DFT results

formula  symmetry  system  functional  remark  relative energy vs. the sphalerite-type polymorph [meV/atom]
wurtzite zinc monosulfide  P63mc  hexagonal wurtzite as starting point  PW91  -  3.10
rock-salt cadmium(II) telluride  Fm-3m  -  PBE  doubtful: it includes the strain energy of another functional's geometry  180.8
B1 zinc monoselenide  -  -  WC  doubtful: it includes the strain energy of another functional's geometry  256.5
moissanite-6H (carborundum)  -  input structure in space group P63mc  r2SCAN  -  -0.13
B1 cadmium(II) selenide  -  -  WC  doubtful: it includes the strain energy of another functional's geometry  85.85
BN  P-6m2  started as P-6m2  rVV10  -  -88.66